DFT results

Task: estimate the r²SCAN result for CaMnSi (P4/nmm).
Answer: ΔHf -0.52 eV/atom

Q: What does r²SCAN give for MgHfPt2 (P4/mmm, No. 123)?
A: The imaginary part of the interband dielectric function at 3 eV is 7.4 and the imaginary part of the interband dielectric function at 5 eV is 9.9.

Task: estimate the r²SCAN result for Y2Au3Ga2 (C2/m, No. 12).
Answer: hyperbolic window width 0.00 eV and average imaginary part of the interband relative permittivity (800–2500 nm) 34

Q: What does HSE give for FeWCl5 (C2/c, No. 15)?
A: The calculated bandgap energy is 2.94 eV.

Task: estimate the r²SCAN result for Sc2AsS (R-3m, No. 166).
Answer: Sc 3d orbital occupancy per atom 1.9, Sc 3d-band center vs. EF (occupied states) -3.45 eV, As 4s orbital occupancy per atom 1.6, As 4s-band center vs. EF (occupied states) -11.64 eV, As 4p orbital occupancy per atom 4.1 and As 4p-band center vs. EF (occupied states) -3.45 eV

Q: What does r2SCAN+rVV10 shifted to the HSE06 gap give for Na2MnSnS4 (C2, No. 5)?
A: The calculated offset of the absorption onset above the band gap is 0.08 eV, the direct absorption onset at α = 10 μm⁻¹ is 2.86 eV, the absorption coefficient at 589 nm from direct transitions is 0.00 per μm and the ideal solar cell efficiency for a 0.5 μm thick absorber with direct absorption only is 11.1 %.

Task: estimate the r2SCAN+rVV10 result for Ba2Au3SnSb4 (P-4m2, No. 115).
Answer: ρλ figure of merit along the worst transport axis 177 ×10⁻¹⁶ Ω m²

Task: estimate the r2SCAN+rVV10 result for Y(OH)2Br (P21/m).
Answer: electron effective mass m* 1.20 m_0